First-principles data

## monoclinic hafnium oxide, Zr(Hf) center, charge -1, spin 1/2, about C1 symmetry, nucleus: Hf with 7 O at 2.05 to 2.25 Å, 3.57 Å from the atom with the most spin
DD-PBE0 on HSE06 geometries results
remark: hardly checked against measurements for such a metal; the orbital term is left out, and may be large; the isotropic part lacks core polarization
isotropic hyperfine coupling constant of ¹⁷⁷Hf: 7.50 MHz
dipolar ¹⁷⁷Hf hyperfine coupling constant T (A∥ = a_iso + 2T): 0.29 MHz